| compound | system | method | remark | oxygen-17 quadrupolar coupling C_Q [MHz] |
|---|---|---|---|---|
| amorphous InGaZnO4 (cooled at 3 K/ps) | O atom (bonded to 1 In, 1 Ga and 2 Zn; 3.29 Å from the defect) at an O vacancy holding one H (charge -1; as H on metal; the missing O was bonded to 1 In, 1 Ga and 2 Zn; nearest metals Ga at 1.2 Å, Ga at 1.7 Å, Ga at 2.8 Å, Zn at 3.0 Å and In at 3.3 Å) | LAK on r²SCAN geometries | such values missed their lab check; a learned potential made the glass; it may ionize in a larger cell; metals trap two of the electrons, and in HSE06 such forms are almost never as stable as charge +1; the sign means little, as η is near 1 | 3.04 |